Computed values

compound	case	functional	remark	result
OH-terminated α-cristobalite SiO2(101) (4.9 single silanols/nm²)	etch step (*CH2)2(*O)SiF + HF(g) + NH3(g) → (*CH2)(*O)SiF2 + *CH3 + NH3(g) (HF breaking the Si-C back bond, with NH3 as the proton's relay; CH2 in place of two of the site's O neighbours), A = 1.63 nm² per surface cell	r²SCAN+rVV10	the saddle covers only a later part of the step	QTAIM charge of the reacting Si atom in the transition state 3.20 e; QTAIM charge of the reacting C atom in the transition state -1.27 e; QTAIM charge of the reacting F atom in the transition state -0.88 e; QTAIM charge of the reacting N atom in the transition state -1.07 e
a-Si3N4 with 4.3 NH2/nm² and 4.3 NH/nm²	reaction [C4H11N]* + MoCl5 → [C4H11N]·MoCl5 at a full inhibitor layer of butylamine (bound by BuNH2 → C4H11N*; 1.7 per nm²), less one molecule per cell,, slab cell with a surface area of 1.16 nm²	r²SCAN+rVV10	one patch of a glass that a learned potential made; the slab has a lower form	Bader net atomic charge of the reacting Si at the saddle point 3.09 e; Bader net atomic charge of the reacting N at the saddle point -1.28 e; Bader net atomic charge of the reacting Mo at the saddle point 2.00 e